First-principles data

r2SCAN+D3(BJ) run on Ta2PdSe6 (C2/m), lattice parameters set to PdV2Se6 values finished: density of states within about 0.2 eV of the Fermi level = 0.444 states/eV per atom
HSE12s run on Ir3Ti5 (Im-3m) finished: density of states within about 0.2 eV of the Fermi level = 0.696 states/eV per atom, shear modulus (Hill average) = 74.47 GPa, Young's modulus (Hill average) = 201.2 GPa, elastic constant C11 = 306.3 GPa, elastic constant C12 = 184.1 GPa, elastic constant C44 = 85.00 GPa
HSE06 run on CrZr2HfC4 (P-1), P-1 ordered phase (remark: doubtful: it includes the strain energy of another functional's geometry) finished: formation energy = -0.58 eV per atom
PET-OMat-S (machine-learned potential) run on Ga6InP3Sb4 (R3m) finished: shear modulus (Hill average) = 27.85 GPa, Young's modulus (Hill average) = 70.56 GPa, elastic constant C11 = 87.07 GPa, elastic constant C12 = 31.17 GPa, elastic constant C13 = 27.84 GPa, elastic constant C33 = 107.1 GPa
r2SCAN+rVV10 run on Ni3AgCu2Al2 (Pmmm), on the lattice of Pt3AgCu2Al2 finished: density of states within about 0.2 eV of the Fermi level = 0.463 states/eV per atom
MACE-MPA-0+D3(BJ) (machine-learned potential) run on Ba2MoO5 (I4mm) finished: elastic constant C11 = 84.59 GPa, elastic constant C12 = 29.21 GPa, elastic constant C13 = 16.39 GPa, elastic constant C33 = 45.82 GPa, elastic constant C44 = 9.22 GPa
MACE-MPA-0 (machine-learned potential) run on PtCaGe2 (R-3m) finished: shear modulus (Hill average) = 19.08 GPa, Young's modulus (Hill average) = 52.14 GPa, elastic constant C11 = 144.4 GPa, elastic constant C12 = 77.69 GPa, elastic constant C13 = 33.19 GPa, elastic constant C33 = 69.97 GPa
HSE06 run on MnScBr5 (C2/c) finished: net magnetic moment = 0.71 μB per atom
WC run on CaGe4O9 (C2) (remark: doubtful: the differences between the cells may be largely numerical noise or rounding) finished: mean electron effective mass = 0.35 electron masses
r2SCAN+D3(BJ)-ATM run on fcc argon finished: volume = 37.3 Å³ per atom
r²SCAN run on SnSi2O6 (C222), C222 configuration, 33% heteroatomic pairs finished: energy relative to the C222 order with 67% unlike pairs = 21.15 meV/atom
r²SCAN run on Sn3Zn2CdS3Se3 (Cm) finished: formation energy = -0.50 eV per atom